DFT results

- tetragonal Zn8Mg30Li2O39 (space group P4/mmm): HISS calculated bandgap energy Eg from HISS 3.35 eV, offset of the lowest direct gap above the band gap calculated with HISS 0.86 eV
- orthorhombic BiPbRh (space group Fmmm): r2SCAN formation energy from the elements -0.1 eV/atom
- trigonal Zn2Ni (space group P-3): r2SCAN net magnetization 0.0 μ_B/atom
- (100) monoclinic Sc2Au4PtMgO8 surface (space group C2/m): r2SCAN (remark: may be polar) surface energy σ 0.9 J m⁻²
- rhombohedral TiIn2ZnO6 (space group R3): r2SCAN net magnetization 0.0 μ_B/atom
- Fe11O17 (space group C2/c): r²SCAN+U net magnetization 0.0 μ_B/atom
- trigonal Ti4Cd2Mg6O7 (space group P-3m1): r2SCAN modulus of rigidity 89 GPa, Young's modulus E 220 GPa
- monoclinic FeCu7Bi24O48 (space group C2): r²SCAN+U largest atom-resolved magnetic moment 3.03 μ_B, μ_0M_s 0.05 T